DFT results

When adsorbed CHF3 on amorphous InGaZnO4 at an OH coverage of 6.9 groups per nm² (coverage 0.86 per nm², intact) is calculated with r2SCAN+rVV10 (remark: one small patch, and a learned potential made the glass; the surface is metastable, as it has a lower form), the net Bader charge on the adsorbate is -0.03 e and the vacuum level shift on adsorption is -0.07 eV. When the etch step (*Si)GeH(OH)2 + HCl(g) → *SiH + GeHCl(OH)2(g) (HCl breaking the last Ge-Si back bond) on (111)-oriented silicon in which every top surface atom carries one H atom (1.15 nm² cell) is calculated with r2SCAN+rVV10 (remark: this method missed its lab check on barriers), the activation barrier (from the adsorbed state) is 1.55 eV, the transition-state energy (relative to the separated reactants) is 1.14 eV and the reverse barrier (from the adsorbed products) is 1.68 eV. When a Sn substitutional on S in rhombohedral molybdenum disulfide (on the 3a site with 3 Mo neighbours at a mean 2.40 Å, with the pure elements as reservoirs) is calculated with HSE (remark: not checked against measurements), the formation energy with Fermi level in mid gap is 3.01 eV, the most stable charge with Fermi level in mid gap is -1 e, the formation energy with Fermi level at valence band top (charge 0) is 3.18 eV, the formation energy with Fermi level at valence band top (charge -1) is 3.68 eV and the formation energy with Fermi level at valence band top (charge -2) is 4.53 eV. We ran optB88-vdW//PBE0-D3(BJ) on the gas-phase reaction AlH2I → AlI + H2 (remark: not checked against measurements) and found that its reaction enthalpy at 298 K is 52.6 kJ/mol. When the reaction O-H* + HfCp(NMe2)3 → O-Hf(C5H5)(NMe2)2* + HNMe2 (HfCp(NMe2)3 = (cyclopentadienyl)tris(dimethylamido)hafnium) at a full inhibitor layer of butyl(dimethylamino)dimethylsilane (bound by SiMe2(nBu)(NMe2) + H* → SiC6H15* + C2H7N; 2.1 per nm²) on amorphous SiO2 with 4.1 OH per nm² (1.45 nm² cell, gas at 10 Pa) is calculated with transition-state theory on optB88-vdW//r2SCAN+rVV10 (remark: not checked against measurements; a spectator ligand has slipped on or left its metal; an unconfirmed saddle; one patch of a glass that a learned potential made; the separated products may be too high; the slab has a lower form; with estimated vibrations), the log10 of the net rate per site in s⁻¹, ignoring competing reactions (150 °C) is -3.9, the log10 of the net rate per site in s⁻¹, ignoring competing reactions (250 °C) is -4.0 and the log10 of the net rate per site in s⁻¹, ignoring competing reactions (350 °C) is -4.1. We ran r2SCAN+rVV10 on polar Pca2₁ HfO2 containing Sr on 6.25% of cation sites together with compensating O-site vacancies on 3.12% of O sites (stress-free, one quasi-random Hf30Sr2O62 cell) (remark: not checked against measurements) and found that its Hill bulk modulus is 203 GPa and its Hill shear modulus is 104 GPa. When the etch step (*Ge)2GeCl2 + HCl(g) → (*Ge)GeCl3 + *GeH (HCl breaking the Ge-Ge back bond; once the site has reacted with 1 HCl) on Ge(100)-(2×1), with one Cl on each dimer atom (1.28 nm² cell) is calculated with HSE06-D3(BJ)//r2SCAN+rVV10 (remark: not checked against measurements; includes the strain of a crowded layer), the adsorption energy before reaction (negative if bound) is -0.20 eV and the reaction energy (from the separated reactants to the product) is -0.07 eV. We ran r2SCAN+rVV10 on polar orthorhombic (Pca21) Hf0.5Zr0.5O2 with Ca on 3.12% of the cation sites, compensating vacancies on 1.56% of the O sites and uncompensated vacancies on 3.12% of the O sites (stress-free, one quasi-random Zr16Hf15CaO61 cell) (remark: not checked against measurements) and found that its lattice constant a is 5.229 Å, its lattice constant b is 5.044 Å and its lattice constant c is 5.077 Å. When an O atom (bonded to 1 In and 2 Ga; 2.82 Å from the defect) at an O vacancy holding two H (charge 0; as two H on metals; the missing O was bonded to 3 In and 1 Zn; nearest metals In at 2.0 Å, In at 2.2 Å, In at 2.3 Å, Zn at 3.1 Å and Ga at 3.6 Å) in amorphous In-Ga-Zn oxide (In:Ga:Zn = 2:1:1) is calculated with HSE06 on r2SCAN geometries (remark: such values missed their lab check; a learned potential made the glass), the quadrupole coupling C_Q of ¹⁷O is 5.04 MHz. When the reaction NH3* + F* → NH2* + HF* on Co/Si-terminated CoSi(100) is calculated with RPBE//rev-vdW-DF2 (remark: not checked against measurements), the reaction energy (each species adsorbed separately) is 1.12 eV. When a shorted capacitor of tetragonal (P4mm) PbZr0.5Ti0.5O3 (001) between NiO2-ended LaNiO3(001) electrodes (17 cation planes thick, ending in PbO, ordered alloy, cubic perovskite LaNiO3 strained to fit the film, abrupt single-domain model, at the interface that the polarization points toward) is calculated with r2SCAN+rVV10 (remark: not checked against measurements; the electrode is strained by up to 5.1%), the areal density of contacts from the film's O to the electrode's Ni is 6.3 per nm², the shortest length of contacts from the film's O to the electrode's Ni is 1.88 Å, the mean length of contacts from the film's O to the electrode's Ni is 1.93 Å, the areal density of contacts from the film's Pb to the electrode's Ni is 25.2 per nm², the shortest length of contacts from the film's Pb to the electrode's Ni is 3.21 Å and the mean length of contacts from the film's Pb to the electrode's Ni is 3.22 Å. When In–As bond cleavage in InCl2(H2O)-AsH2 (a cluster model of InAs) by H3PO4 in aqueous solution (3 further explicit waters, etchant at 1 mol/L, a path on which the metal first binds the new group) is calculated with LC-ωPBE-D3(BJ)/SMD//B3LYP-D4 (remark: this method missed its lab check; the metal has fewer neighbors than in many solids, so may react far more easily than its film; the metal may hold too few waters; ωB97M-V's barriers on metals are below measured ones), the Gibbs energy barrier at 25 °C (largest rise from the reactants or any minimum reached first) is 46.8 kJ/mol and the log10 of the Eyring rate per bond in s⁻¹ (25 °C, 1 mol/L of etchant) is 4.6. We ran a collision-limit estimate on ωB97M-V//PBE0-D3(BJ) on the gas-phase reaction W(C6H6)(CO)3 → W(C6H6)(CO)2 + CO (remark: not checked against measurements; a ground state's spin is unsure) and found that its log10 of an upper bound on the high-pressure rate constant in s⁻¹ (200 °C) is -8.1, its log10 of an upper bound on the high-pressure rate constant in s⁻¹ (300 °C) is -3.5 and its log10 of an upper bound on the high-pressure rate constant in s⁻¹ (400 °C) is -0.3. We ran HSE on interstitial H in the near-interface region of the Al2O3/GaN(0001) system (3.7 Å into the amorphous Al2O3 from interface 1, the Ga face, (0001), of GaN against Al2O3, bonded to 1 O at charge +1, bonded to 1 Al at charge -1) (remark: one site in one model; its depth differs with its charge; this method missed its lab check; includes rebonding) and found that its mass-weighted displacement ΔQ between the charge states (+1/-1) is 7.5 amu^½ Å. We ran r2SCAN+rVV10 on a surface Al atom (bonded to 5 O; 1.5 Å below the adsorbate-free surface's top heavy atom) beside intact adsorbed hexafluoroacetylacetone (enol) on clean α-Al2O3(0001) (coverage 0.73 per nm²) (remark: at best metastable, as a reacted form is lower; a bond of the surface opens) and found that its shortest bond length Al-O is 1.81 Å and its longest bond length Al-O is 1.88 Å. We ran HSE06 on r2SCAN geometries on an O atom (bonded to 3 In at 2.07 to 2.25 Å) in a-In-Ga-O (cation ratio In:Ga = 3:1) (defect-free, quenched sample 4) (remark: such values missed their lab check; a learned potential made the glass) and found that its quadrupole coupling C_Q of ¹⁷O is -3.41 MHz. We ran r2SCAN+rVV10//rev-vdW-DF2 on Al(Me-amd)Cl* → Al(Me-amd)* + Cl* on the Al/Ni-terminated NiAl(110) surface (Me-amd: N,N'-dimethylacetamidinate) (remark: the same calculation in rev-vdW-DF2 missed its lab check) and found that its activation barrier from the adsorbed reactant is 0.53 eV. When the ionizing collision of an electron with a free SnF2Br2 molecule producing SnF2Br + Br⁺ + 2e is calculated with CCSD(T)//ωB97X-D3(BJ) (remark: not checked against measurements), the thermochemical threshold energy at 0 K is 14.74 eV. When the reaction Si-H* + aniline → Si-NHPh* + H2 on 4H-SiC(0001) slab with every top-layer silicon atom terminated by one hydrogen atom (0.98 nm² cell, gas at 10 Pa) is calculated with transition-state theory on r2SCAN+rVV10 (remark: this method missed its lab check on sticking probabilities; on the hexagonally stacked one of this polytype's two terraces), the log10 of the net rate per site in s⁻¹, ignoring competing reactions (150 °C) is -19.6, the log10 of the net rate per site in s⁻¹, ignoring competing reactions (250 °C) is -16.1, the log10 of the net rate per site in s⁻¹, ignoring competing reactions (350 °C) is -13.6 and the log10 of the net rate per site in s⁻¹, ignoring competing reactions (450 °C) is -11.8. We ran binary-encounter-Bethe (BEB) theory on Hartree-Fock orbitals with an ωB97M-V threshold on gaseous SiFCl2Br (name: bromodichlorofluorosilane) (remark: not checked against measurements) and found that its total electron-impact ionization cross section at 12 eV is 0.0678 Å², its total electron-impact ionization cross section at 15 eV is 1.10 Å², its total electron-impact ionization cross section at 20 eV is 3.92 Å², its total electron-impact ionization cross section at 30 eV is 8.05 Å², its total electron-impact ionization cross section at 50 eV is 11.5 Å² and its total electron-impact ionization cross section at 70 eV is 12.3 Å². When an N atom (bonded to C and N, and to Ru of the surface) of intact adsorbed 1,2,4-triazole on bare Ru(0001) (coverage 0.99 per nm²) is calculated with r2SCAN ΔSCF on r2SCAN+rVV10 geometries (remark: its lab check passed, but had no case like this), the core-level N 1s binding energy (from the Fermi level, calibrated to one measured line) is 398.87 eV. We ran r2SCAN-D4/SMD//B3LYP-D4 on Si–O bond cleavage in the aluminum silicate cluster model Si(OH)3–OAl(OH)2(H2O) by F⁻ in aqueous solution (3 further explicit waters, etchant at 1 mol/L, associative path) (remark: this method missed its lab check; the change with temperature is unreliable; the metal has fewer neighbors than in many solids, so may react far more easily than its film; the metal may hold too few waters; forms with a further bridge, which can be much lower, were left out) and found that its log10 of the Eyring rate per bond in s⁻¹ (80 °C, 1 mol/L of etchant) is 2.7. When the reaction Rh(acac)3* → Rh(acac)2* + acac* on Al/Rh-terminated RhAl(110) (acac: acetylacetonate) is calculated with optB88-vdW//rev-vdW-DF2 (remark: the same calculation in rev-vdW-DF2 missed its lab check; DFT didn't follow the whole path), the activation barrier from the adsorbed reactant is 0.63 eV and the energy of the transition state relative to the gas-phase reactant is -0.64 eV. When the gas-phase dissociative ionization e⁻ + Ru(iPrCp) → Ru + iPrCp⁺ (rearranged) + 2 e⁻ is calculated with PBE0-D3(BJ)//ωB97X-D3(BJ) (remark: not checked against measurements; an atom's spin-orbit lowering may be too small), the thermochemical threshold energy at 0 K is 10.06 eV. We ran PBE0-D3(BJ)//ωB97X-D3(BJ) on the ionizing collision of an electron with a free CrO2 molecule producing CrO + O⁺ + 2e (remark: not checked against measurements) and found that its thermochemical threshold energy at 0 K is 18.76 eV. We ran B2GP-PLYP-D3(BJ)//ωB97X-D3(BJ) on the gas-phase dissociation IrClBr → IrCl + Br (remark: not checked against measurements; includes a large, rough spin-orbit shift) and found that its bond dissociation energy at 0 K is 3.42 eV. When the surface reaction MoNF4(ads) + H(ads) → MoNF3(ads) + HF(ads) on Mo/N-terminated β-Mo2N(001) is calculated with r2SCAN+rVV10//rev-vdW-DF2 (remark: this method puts whole depositions too far uphill), the reaction energy (each species adsorbed separately) is 0.91 eV. We ran RPBE on substitutional Co in tungsten (W) in Im-3m, cubic and found that its local magnetic moment of the Co defect atom along the cell's is 1.61 μB. We ran harmonic transition-state theory on optB88-vdW//rev-vdW-DF2 on AlI* → Al* + I* on Al-terminated Al3Ti(110) (remark: the same calculation in rev-vdW-DF2 missed its lab check on barriers) and found that its log10 of the forward rate constant in s⁻¹ (200 °C) is 6.9, its log10 of the forward rate constant in s⁻¹ (300 °C) is 7.9, its log10 of the forward rate constant in s⁻¹ (400 °C) is 8.5, its log10 of the backward rate constant in s⁻¹ (300 °C, per site at unit coverages) is 9.0 and its log10 of the reaction probability per collision from the gas (300 °C) is 0.0. We ran B3LYP-D4/C-PCM with no outer waters on the aqueous CHN4⁻ ion (singlet; ligand, in any protonation state: tetrazolate) and found that its zero-point energy is 88.4 kJ/mol. We ran r2SCAN + a Boltzmann size-effect model on antifluorite dirhodium phosphide ((110) top surface, current along [1-10], single crystal with fully diffuse surfaces) (remark: not checked against measurements; its bulk resistivity comes from a calculation that missed its lab check) and found that its thin-film resistivity at 295 K (5 nm thick) is 11.2 μΩ cm, its thin-film resistivity at 295 K (10 nm thick) is 7.86 μΩ cm and its thin-film resistivity at 295 K (20 nm thick) is 5.93 μΩ cm. When Br atom loss from gaseous CoBr3 to form CoBr2 is calculated with CCSD(T)//ωB97X-D3(BJ) (remark: not checked against measurements; some of this molecule's thresholds have a large triples correction), the bond dissociation energy at 0 K is 1.35 eV.